crystal, symmetry, method, theoretical least direct gap [eV], theoretical band gap with spin-orbit coupling [eV], theoretical least direct gap with spin-orbit coupling [eV]
Ca₂Al₂Hf₂O₉, Pbcn, HSE, 6.84, 6.84, 6.84